DFT results

Within PBEsol, ZrO2 (polar orthorhombic Pca2₁) doped with Gd on 6.25% of the cation sublattice and charge-balanced by vacancies on 1.56% of O sites (all stresses relaxed to zero, one SQS model Zr30Gd2O63, homogeneous (not domain-wall) switching with polar and spacer layers swapped) (remark: not checked against measurements) is found to have an activation barrier for ferroelectric switching of 20.4 meV per formula unit, a relative energy of the reversed state (initial state = 0, dopants not redistributed) of 6.7 meV per formula unit and a spontaneous polarization Ps (half the switched charge along c) of 48.4 μC cm⁻².
Tetrakis(dimethylamido)hafnium adsorbed on a full inhibitor layer of benzenethiol (bound by PhSH → C6H5* + S* + ½ H2; 1.9 per nm²) on clean Ru(0001) surface (1.57 nm² supercell) was studied in transition-state theory on optB88-vdW//r2SCAN+rVV10 (remark: not checked against measurements; with estimated vibrations), where its Arrhenius activation energy of molecular desorption at 250 °C equals 0.91 eV, its log10 k_des (k_des in s⁻¹) for desorption of the intact molecule at 150 °C equals 8.2, its log10 k_des (k_des in s⁻¹) for desorption of the intact molecule at 250 °C equals 10.3 and its log10 k_des (k_des in s⁻¹) for desorption of the intact molecule at 350 °C equals 11.7.